DFT results

Compound	System	Functional	Remark	E(+3/+2) − EV, with EV of amorphous InGaZnO4 [eV]
an O vacancy with added NH near the interface of amorphous SiO2 on amorphous InGaZnO4	6.4 Å into the amorphous InGaZnO4 from interface 1	HISS	one site in one model; a metastable level in HSE06; the glass itself may hold the carrier; the passivant doesn't stay bonded at the defect; includes a wider rearrangement of the stack; an unsure charge correction; the same calculation in HSE06 missed its lab check	2.93